180° domain wall parallel to (21-30) in Al0.917Sc0.083N (wurtzite, P6_3mc), IDB* wall with one kink per 2.5 unit cells, moving by kink propagation, one random alloy configuration with 216 sites by LDA on r²SCAN+rVV10 geometries (remark: not checked against measurements) → domain wall energy density 259 mJ/m²
180° polarization domain wall on the (010) plane of orthorhombic Hf0.750Zr0.250O2 (space group No. 29, Pca2_1), tetragonal pattern in antiphase across the wall, in-register polar layers, local Pbca (space group 61) arrangement, 168-site random-alloy model, one configuration only by PBEsol on r²SCAN+rVV10 geometries (remark: not checked against measurements) → domain wall energy density -28 mJ/m², mean barrier for the wall to move one step, held flat (with oxygen crossing the cation plane) 249 mJ/m²
180° polarization domain wall on the (010) plane of orthorhombic ZrO2 (space group No. 29, Pca2_1), tetragonal displacement pattern conserved, zero shift between polar layers, (εa, εb) = (0%, +3%) perpendicular to P by r2SCAN (remark: not checked against measurements) → domain wall energy density 238.6 mJ/m², coherent domain-wall motion barrier per step, with O kept in its cation tetrahedron 14.8 mJ/m², difference in polarization between the two sides of the wall, O staying in its cation tetrahedron 92.8 μC/cm2
180° domain wall parallel to (10-10) in Al0.833Y0.167N (wurtzite, P6_3mc), IDB* boundary (zigzag), random-alloy model with 216 sites, one configuration only by r²SCAN+rVV10 (remark: not checked against measurements) → domain wall energy density 187 mJ/m², average domain wall migration barrier per unit area for a one-step advance of a flat wall 491 mJ/m²
180° domain wall parallel to (10-10) in GaN (wurtzite, P6_3mc), IDB* (zigzag) inversion domain wall, biaxial strain -2% normal to the polar axis by PBEsol (remark: not checked against measurements) → domain wall energy density 357.8 mJ/m², Ea for one-step motion of the whole domain wall, per unit area 632.3 mJ/m², polarization change across the domain wall 284.2 μC/cm2
180° polarization domain wall on the (010) plane of orthorhombic HfO2 (space group No. 29, Pca2_1), with the tetragonal pattern kept and the polar layers shifted by half a cell by PBEsol (remark: not checked against measurements) → domain wall energy density 373.7 mJ/m², coherent domain-wall motion barrier per step, with O kept in its cation tetrahedron 78.8 mJ/m², difference in polarization between the two sides of the wall, O staying in its cation tetrahedron 108.7 μC/cm2
the 180° domain wall on (21-30) in wurtzite CdSe, an IDB* with a kink every 2½ cells, whose step moves those kinks, at -3% biaxial strain across the polar axis by HSE06 on r²SCAN+rVV10 geometries (remark: not checked against measurements) → domain wall energy density 123 mJ/m², Ea for one-step motion of the whole domain wall, per unit area 78.2 mJ/m²
180° domain wall parallel to (11-20) in Al0.750Mg0.125Hf0.125N (wurtzite, P6_3mc), {11-20} inversion domain boundary, 240 sites, one random draw of the alloy disorder by r²SCAN+rVV10 (remark: not checked against measurements) → domain wall energy density 268 mJ/m², average domain wall migration barrier per unit area for a one-step advance of a flat wall 194 mJ/m²
180° domain wall parallel to (31-40) in BN (wurtzite, P6_3mc), IDB* structure, kink-kink separation 3.5 cells, kink-mediated wall motion using the existing kinks, ε_biax = -2% (⊥ polar axis) by HSE06 on r²SCAN+rVV10 geometries (remark: not checked against measurements) → domain wall energy density 1000.1 mJ/m², Ea for one-step motion of the whole domain wall, per unit area 511.7 mJ/m²
180° polarization domain wall on the (100) plane of orthorhombic Hf0.5Zr0.5O2 (space group No. 29, Pca2_1), with the tetragonal pattern kept and the polar layers in register, cations ordered in planes that alternate along b by LDA on r²SCAN+rVV10 geometries (remark: not checked against measurements) → domain wall energy density 238.5 mJ/m², coherent domain-wall motion barrier per step, with O kept in its cation tetrahedron 99.0 mJ/m²
the 180° domain wall on (010) in polar orthorhombic (Pca21) Hf0.75Zr0.25O2, with the tetragonal pattern kept and the polar layers shifted by half a cell, cations ordered with one Zr in each 12-atom cell by r²SCAN+rVV10 (remark: not checked against measurements; the cell's two walls differ) → domain wall energy density 373.1 mJ/m², coherent domain-wall motion barrier per step, with O kept in its cation tetrahedron 96.3 mJ/m², intrinsic coercive field for rigid wall motion at 0 K, with O atoms staying within their cation tetrahedra 4.5 MV/cm
180° domain wall on (11-20) in R3c LiNb0.500Ta0.500O3, the Y wall, one random arrangement of 220 sites by LDA on r²SCAN+rVV10 geometries (remark: not checked against measurements) → domain wall energy density 90 mJ/m², average domain wall migration barrier per unit area for a one-step advance of a flat wall 29 mJ/m²